F absorbed interstitially just under the Al-terminated NiAl(100) surface (F coverage 4.5 atoms/nm² (3 per cell), most weakly bound atom at its most stable site 2.15–4.3 Å below the surface, the rest staying adsorbed) was studied in rev-vdW-DF2, where its F vibrational frequency (lowest of three modes, frozen lattice) equals 183 cm^-1, its median of the three fluorine vibration frequencies in the rigid-lattice approximation equals 339 cm^-1 and its highest of the three vibrational frequencies of F (host atoms fixed) equals 428 cm^-1.

Within rev-vdW-DF2, subsurface interstitial F in stepped Ir(211) (F coverage of 1.4 atoms/nm², most favorable site at most 2.15 Å beneath the surface) (remark: a host atom moved far off its site; metastable, as a structure with a displaced host atom lies lower) is found to have a F vibrational frequency (lowest of three modes, frozen lattice) of 208 cm^-1, a median of the three fluorine vibration frequencies in the rigid-lattice approximation of 215 cm^-1 and a highest of the three vibrational frequencies of F (host atoms fixed) of 279 cm^-1.

Within rev-vdW-DF2, the transition state for diffusion of F into the Ni-terminated δ-Ni2Si(100) surface (lattice parameters b < a < c, 1.9 F atoms per nm², connecting the favoured on-surface site and the favoured site in the top 2.15 Å) (remark: rough, as the saddle is mainly a motion of other atoms; the saddle leads to a state with a displaced host atom) is found to have a ν_⊥(F) (lower of two modes perpendicular to the path, fixed host) of 188 cm^-1 and a higher of the two F vibrational frequencies perpendicular to the path (host atoms fixed) of 302 cm^-1.